Simulation summary

an isolated pair of neutral Sc and Hg atoms, lowest electronic state found, classical scattering by the repulsive part of the potential, by centre-of-mass energy
functional: scalar-relativistic MP2
remark: not checked against measurements
transport cross section at 100 eV: 4.65 Å²

isolated Be⁰–C⁰ atom pair, lowest electronic state found, classical scattering by the repulsive part of the potential, by centre-of-mass energy
functional: scalar-relativistic ωB97M-V
remark: not checked against measurements
transport cross section at 100 eV: 0.903 Å²
transport cross section at 300 eV: 0.384 Å²
transport cross section at 1000 eV: 0.130 Å²
transport cross section at 3000 eV: 0.0365 Å²

isolated B⁰–Ta⁰ atom pair, lowest electronic state found, classical scattering by the repulsive part of the potential, by centre-of-mass energy
functional: scalar-relativistic Hartree-Fock
remark: not checked against measurements
transport cross section at 100 eV: 2.52 Å²
transport cross section at 300 eV: 1.47 Å²
transport cross section at 1000 eV: 0.706 Å²
transport cross section at 3000 eV: 0.321 Å²

isolated Sc⁰–Ir⁰ atom pair, lowest electronic state found, classical scattering by the repulsive part of the potential, by centre-of-mass energy
functional: scalar-relativistic PBE0
remark: not checked against measurements
transport cross section at 100 eV: 3.99 Å²
transport cross section at 300 eV: 2.64 Å²
transport cross section at 1000 eV: 1.51 Å²
transport cross section at 3000 eV: 0.808 Å²

isolated Mn⁰–Tc⁰ atom pair, lowest electronic state found, classical scattering by the repulsive part of the potential, by centre-of-mass energy
functional: scalar-relativistic LDA
remark: not checked against measurements
transport cross section at 100 eV: 3.49 Å²
transport cross section at 300 eV: 2.31 Å²
transport cross section at 1000 eV: 1.35 Å²
transport cross section at 3000 eV: 0.709 Å²

an isolated pair of neutral Co and Se atoms, lowest electronic state found, classical scattering by the repulsive part of the potential, by centre-of-mass energy
functional: scalar-relativistic r2SCAN
remark: not checked against measurements
transport cross section at 100 eV: 3.61 Å²
transport cross section at 300 eV: 2.31 Å²
transport cross section at 1000 eV: 1.26 Å²
transport cross section at 3000 eV: 0.632 Å²

isolated Sc⁰–Co⁰ atom pair, lowest electronic state found, classical scattering by the repulsive part of the potential, by centre-of-mass energy
functional: scalar-relativistic r2SCAN
remark: not checked against measurements
transport cross section at 100 eV: 2.85 Å²
transport cross section at 300 eV: 1.79 Å²
transport cross section at 1000 eV: 0.992 Å²
transport cross section at 3000 eV: 0.496 Å²

isolated Cu⁰–Zr⁰ atom pair, lowest electronic state found, classical scattering by the repulsive part of the potential, by centre-of-mass energy
functional: scalar-relativistic PBE0
remark: not checked against measurements
transport cross section at 100 eV: 3.83 Å²
transport cross section at 300 eV: 2.42 Å²
transport cross section at 1000 eV: 1.38 Å²
transport cross section at 3000 eV: 0.733 Å²

isolated Ar⁰–Te⁰ atom pair, lowest electronic state found, classical scattering by the repulsive part of the potential, by centre-of-mass energy
functional: scalar-relativistic ωB97M-V
remark: not checked against measurements
transport cross section at 100 eV: 4.79 Å²
transport cross section at 300 eV: 2.83 Å²
transport cross section at 1000 eV: 1.42 Å²
transport cross section at 3000 eV: 0.688 Å²

isolated Zr⁰–Rh⁰ atom pair, lowest electronic state found, classical scattering by the repulsive part of the potential, by centre-of-mass energy
functional: scalar-relativistic ωB97M-V
remark: not checked against measurements
transport cross section at 100 eV: 4.42 Å²
transport cross section at 300 eV: 2.98 Å²
transport cross section at 1000 eV: 1.75 Å²
transport cross section at 3000 eV: 0.928 Å²

isolated Cl⁰–Hg⁰ atom pair, lowest electronic state found, classical scattering by the repulsive part of the potential, by centre-of-mass energy
functional: scalar-relativistic r2SCAN
remark: not checked against measurements
transport cross section at 100 eV: 4.36 Å²
transport cross section at 300 eV: 2.71 Å²
transport cross section at 1000 eV: 1.48 Å²
transport cross section at 3000 eV: 0.759 Å²

isolated Ni⁰–Bi⁰ atom pair, lowest electronic state found, classical scattering by the repulsive part of the potential, by centre-of-mass energy
functional: scalar-relativistic LDA
remark: not checked against measurements
transport cross section at 100 eV: 4.65 Å²
transport cross section at 300 eV: 3.04 Å²
transport cross section at 1000 eV: 1.71 Å²
transport cross section at 3000 eV: 0.950 Å²

an isolated pair of neutral As and Ru atoms, lowest electronic state found, classical scattering by the repulsive part of the potential, by centre-of-mass energy
functional: scalar-relativistic LDA
remark: not checked against measurements
transport cross section at 100 eV: 4.31 Å²
transport cross section at 300 eV: 2.80 Å²
transport cross section at 1000 eV: 1.52 Å²
transport cross section at 3000 eV: 0.814 Å²

isolated Ge⁰–Sr⁰ atom pair, lowest electronic state found, classical scattering by the repulsive part of the potential, by centre-of-mass energy
functional: scalar-relativistic LDA
remark: not checked against measurements
transport cross section at 100 eV: 4.37 Å²
transport cross section at 300 eV: 2.65 Å²
transport cross section at 1000 eV: 1.43 Å²
transport cross section at 3000 eV: 0.755 Å²

isolated Ar⁰–Ta⁰ atom pair, lowest electronic state found, classical scattering by the repulsive part of the potential, by centre-of-mass energy
functional: scalar-relativistic CCSD(T)
remark: not checked against measurements
transport cross section at 100 eV: 4.33 Å²
transport cross section at 300 eV: 2.62 Å²
transport cross section at 1000 eV: 1.39 Å²

isolated P⁰–Ag⁰ atom pair, lowest electronic state found, classical scattering by the repulsive part of the potential, by centre-of-mass energy
functional: scalar-relativistic MP2
remark: not checked against measurements
transport cross section at 100 eV: 3.70 Å²
transport cross section at 300 eV: 2.33 Å²
transport cross section at 1000 eV: 1.21 Å²
transport cross section at 3000 eV: 0.583 Å²